Simulation summary

formula & symmetry & system & theory & remark & result \\
\hline
tetragonal ordered Cd$_{0.25}$Hg$_{0.75}$Te & P$\bar{4}$m2, #115 & point defect Au$_\text{Hg}$ (site 2 of 2), 1 in 12 & HSE & doubtful: it includes the strain energy of another functional's geometry & substitution energy E$_{sub}$ 0.9 eV \\
tetragonal ordered Ba$_{0.25}$Sr$_{0.75}$S (110) & P4/mmm, #123 & 15.2 Å film & PBEsol+D3(BJ) & - & calculated bandgap 2.3 eV \\
WPt2 & Immm & (010) surface, 5.9 Å film & mTASK & - & electronic density of states near the Fermi level (within about 0.2 eV) 0.873 states/eV per atom \\
orthorhombic Ga$_{3}$PAsSb & Cmc2$_{1}$, #36 & - & GGA-PBEsol & doubtful: the gap is so narrow that the bands may be inverted & hole effective mass (harmonic mean over directions) 0.087 m0 \\
trigonal Ca$_{3}$Cu$_{2}$Zn$_{2}$P$_{4}$ & P$\bar{3}$m1, #164 & - & N12-SX & - & calculated maximum gap around the Fermi energy 0.581 eV; calculated E$_{gap}$ (HOMO-LUMO) 0.581 eV \\
rhombohedral TaWS$_{4}$ & R3m, #160 & point defect As$_\text{S}$ (site 4 of 4), 1 in 16 & HSE06+D3(BJ) & - & electronic density of states near the Fermi level (within about 0.4 eV) 0.264 states/eV per atom \\
Cs2N3Br & P4/mbm & (100) surface, 9.4 Å film & GGA-PBEsol & - & calculated bandgap 4.0 eV \\
Mg2Hg4Se3Te3 & P1 & neutral Hg vacancy (site 3 of 4), 36-atom cell & r²SCAN & - & average displacement of first-nearest-neighbor atoms away from the defect site -0.201 Å; maximum atomic displacement in the host lattice 0.378 Å \\
GeSi2 & Fmmm & neutral Si vacancy (site 3 of 3), 60-atom cell, Si-rich & HSE & doubtful: it includes the strain energy of another functional's geometry & defect formation energy 3.9 eV \\
monoclinic InGa$_{2}$P$_{3}$ & C2/m, #12 & - & HSE & - & atomic volume 22 Å^3/atom \\
tetragonal VFe$_{2}$Pt$_{9}$ & P4/mmm, #123 & - & GGA-PBEsol & - & electronic density of states near the Fermi level (within about 0.4 eV) 1.100 states/eV per atom; spin polarisation near the Fermi level -21.26 %; maximum local spin moment 3.341 μB \\
cubic Zr$_{4}$Ru$_{7}$Si$_{6}$ & Im$\bar{3}$m, #229 & - & N12 & - & electronic density of states near the Fermi level (within about 0.4 eV) 0.695 states/eV per atom \\